Crystal  Space group  Case  Theory  Remark  Result
amorphous 4:2:3 indium-gallium-zinc oxide  -  O atom (bonded to 3 In; 3.99 Å from the defect) at interstitial H (charge +1; as a hydroxyl; nearest metals Zn at 2.4 Å, In at 2.5 Å, Zn at 2.6 Å, In at 2.7 Å and Ga at 3.0 Å)  r2SCAN meta-GGA  such values missed their lab check; a learned potential made the glass  electric quadrupole coupling constant C_Q of the O-17 nucleus 4.77 MHz; EFG asymmetry parameter η 0.29
O2 interstitial in amorphous In-Zn oxide with a cation ratio of In:Zn = 1:2  -  -  HSE06 hybrid DFT  a learned potential made the glass; not checked against measurements, and a related check on crystals missed  standard deviation over sites beside voids of the effective correlation energy U 0.45 eV
gas-phase dissociative ionization e⁻ + Ta(allyl)Cl4 → TaCl4⁺ + allyl + 2 e⁻  -  -  PBE0-D3(BJ)//ωB97X-D3(BJ)  not checked against measurements  thermodynamic threshold energy at 0 K 8.97 eV
alpha-GeSe  No. 62  substitutional As on the Se site  r2SCAN+rVV10  -  number of unpaired electrons in the 0 charge state 1; number of unpaired electrons in the -1 charge state 0.0; m_loc(As), q = 0, PAW-sphere projection 0.13 Bohr magnetons
the reaction SiBr2I2* → SiBrI2* + Br* on Si-terminated hexagonal MoSi2(10-11)  -  -  harmonic transition-state theory on RPBE//rev-vdW-DF2  the surface itself rearranges; the reactant is unbound in this method, so this means little  lg(k_fwd/s⁻¹) at 200 °C 4.7; lg(k_fwd/s⁻¹) at 300 °C 6.2; lg(k_fwd/s⁻¹) at 400 °C 7.2
bcc Ta  -  single vacancy, in the lowest-energy configuration along its migration path  RPBE  the same calculation in PBEsol missed its lab check  elastic dipole P, with P_ij = P δ_ij (positive for expansion of the host) -9.4 eV
4% biaxially tensile-strained free-standing ML 2H-MoS2 containing one Cl_S defect  -  -  HSE06 hybrid DFT  such sites, shapes and spins missed their lab check  total magnetic moment (spin only) in charge state +1 0.0 Bohr magnetons; nearest-neighbor Cl–Mo distance in charge state +1 2.49 Å; Q_B(Cl) at q = +1 -0.52 e; total magnetic moment (spin only) in charge state 0 1 Bohr magnetons; nearest-neighbor Cl–Mo distance in charge state 0 2.50 Å; Q_B(Cl) at q = 0 -0.54 e
gaseous HfEt(NMe2)3  -  -  PBE0-D3(BJ)  -  central-atom-to-ligand Hf-C distance 2.243 Å; central-atom-to-ligand Hf-N distance 2.025 Å; IAO net atomic charge on the central hafnium atom 1.36 e; Bader partial charge on the Hf centre 2.38 e
CoSi  No. 198  substitutional C on the Si site  r2SCAN + defect scattering theory  not checked against measurements; only the initial slope, as a whole at.% may add far less; may not be converged with the cell's size  residual resistivity increase per at.% of defects, dilute limit 78.1 μΩ cm per at.%
SiC  P63mc  4H polytype, in shear on (11-20) along [0001], other stresses relaxed  r2SCAN meta-GGA  -  Cauchy shear stress at 21% shear strain 33.0 GPa; Cauchy shear stress at 24.5% shear strain 37.1 GPa; Cauchy shear stress at 28% shear strain 40.5 GPa; Cauchy shear stress at 31.5% shear strain 43.3 GPa
porous OSG (SiCOH) with CH3/Si = 2/3 (Si27C18O45H54 cell)  -  one NH3 molecule, single-cell bottleneck, center-to-nearest-atom distance 2.69 Å in the pristine glass, closest approach 2.36 Å between H and O  r2SCAN+rVV10  the glass is a bond-switching model; the top is approximate, as no saddle converged  hop length 0.8 Å; maximum net host-atom displacement Δr_max for the jump 0.1 Å; activation energy for that single hop out of the shallower well (coarser computational settings) 0.00 eV; saddle-point energy of that single hop relative to its lower-energy endpoint (lower-precision settings) 0.00 eV
amorphous In-Ga-Zn oxide (In:Ga:Zn = 1:3:2)  -  O atom (neighbours Ga at 1.79 Å (which has 4 O), Zn at 1.87 Å (5 O), In at 2.12 Å (4 O); 3.97 Å from the defect) at an O vacancy holding one H (charge -1; as H on metal; the missing O was bonded to 1 In and 3 Ga; nearest metals Ga at 1.8 Å, Ga at 2.2 Å, In at 2.2 Å, Ga at 2.4 Å and Ga at 3.0 Å)  LAK ΔSCF on r2SCAN geometries  not checked against measurements; a learned potential made the glass; metals trap two of the electrons, and in HSE06 such forms are almost never as stable as charge +1; includes a lasting rearrangement of the glass; without the cell's charged background, about 0.2 eV higher per unit of positive charge  O 1s core-level shift (CLS) from the mean O binding energy in the pristine film -0.74 eV